{"formula": "4H-silicon carbide", "sg": "P63mc", "case": "Mg substituting for C, 4H, Mg_C(k), q = 0, relaxed to an off-site Mg_i–V_C-like geometry, n_def = 1×10²⁰ cm⁻³", "xc": "PBEsol (partly with r2SCAN force constants) + T-matrix and Boltzmann transport", "remark": "the same calculation in r2SCAN missed its lab check; from a small supercell, whose images affect the defect strongly", "κ_L (⊥ c, 300 K) [W m-1 K-1]": 148, "lattice thermal conductivity along the c axis at 300 K [W m-1 K-1]": 137}